Computed values

According to harmonic transition-state theory on rev-vdW-DF2, CCCC* → 2 C2* on Ni/Si-terminated NiSi(111) (remark: this method missed its lab check on barriers; the saddle has no imaginary mode on a rigid slab) has a log10 of the forward rate constant in s⁻¹ at 200 °C of -2.2, a log10 of the forward rate constant in s⁻¹ at 300 °C of 0.6, a log10 of the forward rate constant in s⁻¹ at 400 °C of 2.6 and a lg(k_rev/s⁻¹) at 300 °C, site-normalised, unit coverages of -1.0.
At the harmonic transition-state theory on rev-vdW-DF2 level, the surface reaction cyclo[CH2CH2CHCHCH](ads) → CpH(ads) + H(ads) on Al/Ir-terminated IrAl(110) (remark: this method missed its lab check on barriers) shows a log10 of the forward rate constant in s⁻¹ at 200 °C of 7.6, a log10 of the forward rate constant in s⁻¹ at 300 °C of 8.7, a log10 of the forward rate constant in s⁻¹ at 400 °C of 9.5 and a lg(k_rev/s⁻¹) at 300 °C, site-normalised, unit coverages of 2.0.
At the harmonic transition-state theory on rev-vdW-DF2 level, the reaction chd* → cyclo[CH2CHCHCHCHCH]* + H* on Si-terminated TiSi(210) (axes b < c < a) (chd: 1,3-cyclohexadiene) (remark: this method missed its lab check on barriers) shows a log10 of the forward rate constant in s⁻¹ at 200 °C of 8.1, a log10 of the forward rate constant in s⁻¹ at 300 °C of 8.9, a log10 of the forward rate constant in s⁻¹ at 400 °C of 9.5, a lg(k_rev/s⁻¹) at 300 °C, site-normalised, unit coverages of 10.7 and a reactive sticking coefficient at 300 °C (log10) of 0.0.
According to harmonic transition-state theory on RPBE//rev-vdW-DF2, the reaction CH3NHC(a) → CH3NC(a) + H(a) on δ-Ni2Si(100), Ni termination, b < a < c axis convention has a log10 of the forward rate constant in s⁻¹ at 200 °C of 6.1, a log10 of the forward rate constant in s⁻¹ at 300 °C of 7.5, a log10 of the forward rate constant in s⁻¹ at 400 °C of 8.5 and a lg(k_rev/s⁻¹) at 300 °C, site-normalised, unit coverages of 1.4.
At the harmonic transition-state theory on r²SCAN+rVV10//rev-vdW-DF2 level, the loss of one N(CH3)2 ligand from Al(N(CH3)2)2Cl* to form Al(N(CH3)2)Cl* and N(CH3)2* on aluminum-terminated RuAl(100) (remark: the same calculation in rev-vdW-DF2 missed its lab check on barriers) shows a log10 of the forward rate constant in s⁻¹ at 200 °C of 1.7, a log10 of the forward rate constant in s⁻¹ at 300 °C of 3.8, a log10 of the forward rate constant in s⁻¹ at 400 °C of 5.3, a lg(k_rev/s⁻¹) at 300 °C, site-normalised, unit coverages of 11.8 and a reactive sticking coefficient at 300 °C (log10) of 0.0.
At the harmonic transition-state theory on optB88-vdW//rev-vdW-DF2 level, the elementary step SiSiSi* + * → Si2* + Si* on Ir(111) (remark: the same calculation in rev-vdW-DF2 missed its lab check on barriers; an adsorbate's atoms are at most weakly bonded to each other; the barrier may be too low, as DFT didn't follow the whole path; a reactant or product has no intact minimum) shows a log10 of the forward rate constant in s⁻¹ at 200 °C of 8.5, a log10 of the forward rate constant in s⁻¹ at 300 °C of 9.2 and a log10 of the forward rate constant in s⁻¹ at 400 °C of 9.8.
At the harmonic transition-state theory on RPBE//rev-vdW-DF2 level, the elementary step cyclo[C(CHCH2)CH(O)CHCHCHCH]* + O* -> cyclo[C(CHCH)CH(O)CHCHCHCH]* + OH* on the Ru(10-15) surface shows a log10 of the forward rate constant in s⁻¹ at 200 °C, per site at unit coverages of -7.3, a log10 of the forward rate constant in s⁻¹ at 300 °C, per site at unit coverages of -3.8, a log10 of the forward rate constant in s⁻¹ at 400 °C, per site at unit coverages of -1.4 and a lg(k_rev/s⁻¹) at 300 °C, site-normalised, unit coverages of 0.9.
At the harmonic transition-state theory on RPBE//rev-vdW-DF2 level, decomposition of surface-bound SiH2CH3 to SiHCH3* and H* on Ru/Si-terminated CsCl-type RuSi (110) shows a log10 of the forward rate constant in s⁻¹ at 200 °C of 7.2, a log10 of the forward rate constant in s⁻¹ at 300 °C of 8.3, a log10 of the forward rate constant in s⁻¹ at 400 °C of 9.1 and a lg(k_rev/s⁻¹) at 300 °C, site-normalised, unit coverages of 10.0.
According to harmonic transition-state theory on r²SCAN+rVV10//rev-vdW-DF2, detachment of CH3N(CH3)CH2CHN(CH3)CH3 from the Co adatom of Co(CH3N(CH3)CH2CHN(CH3)CH3)* on Co(0001), with CH3N(CH3)CH2CHN(CH3)CH3 remaining on the surface (remark: the same calculation in rev-vdW-DF2 missed its lab check on barriers) has a log10 of the forward rate constant in s⁻¹ at 200 °C of 3.2, a log10 of the forward rate constant in s⁻¹ at 300 °C of 4.9, a log10 of the forward rate constant in s⁻¹ at 400 °C of 6.1 and a lg(k_rev/s⁻¹) at 300 °C, site-normalised, unit coverages of 5.4.
According to harmonic transition-state theory on rev-vdW-DF2, AlH3Cl(a) → AlH3(a) + Cl(a) on the Al-terminated (110) face of Al3Ta (remark: this method missed its lab check on barriers) has a log10 of the forward rate constant in s⁻¹ at 200 °C of 11.8, a log10 of the forward rate constant in s⁻¹ at 300 °C of 12.1, a log10 of the forward rate constant in s⁻¹ at 400 °C of 12.2 and a lg(k_rev/s⁻¹) at 300 °C, site-normalised, unit coverages of 11.4.
According to harmonic transition-state theory on r²SCAN+rVV10//rev-vdW-DF2, the reaction Al(CH3CH(CH2)CH3)2(CH3)* → Al(CH3CH(CH2)CH3)(CH3)* + CH3CH(CH2)CH3* on Al-terminated γ-TiAl(110) (remark: the same calculation in rev-vdW-DF2 missed its lab check on barriers; the slab's lower magnetic state isn't used) has a log10 of the forward rate constant in s⁻¹ at 200 °C of 11.5, a log10 of the forward rate constant in s⁻¹ at 300 °C of 11.8, a log10 of the forward rate constant in s⁻¹ at 400 °C of 12.0, a lg(k_rev/s⁻¹) at 300 °C, site-normalised, unit coverages of 9.7 and a reactive sticking coefficient at 300 °C (log10) of 0.0.
According to harmonic transition-state theory on r²SCAN+rVV10//rev-vdW-DF2, SiICH3* → SiCH3* + I* on the Si-terminated (10-11) surface of hexagonal MoSi2 (remark: the same calculation in rev-vdW-DF2 missed its lab check on barriers) has a log10 of the forward rate constant in s⁻¹ at 200 °C of 9.7, a log10 of the forward rate constant in s⁻¹ at 300 °C of 10.2 and a log10 of the forward rate constant in s⁻¹ at 400 °C of 10.6.